Computed values

r²SCAN+rVV10 gives MoCl5 adsorbed on a full inhibitor layer of diethyl sulfide (bound by Et2S → C2H5S* + C2H5*; 2.2 per nm²) on bare TiN(100) slab (lateral cell area: 1.78 nm²) a minimum interatomic distance between Mo of the adsorbed molecule and S of the inhibitor layer of 2.52 Å, a d(Cl_ads–Ti_surf), shortest of 2.42 Å, a Mo height of the precursor above the pristine layer's top heavy atom of -0.3 Å and a net Bader charge of the adsorbed molecule of -1.14 e.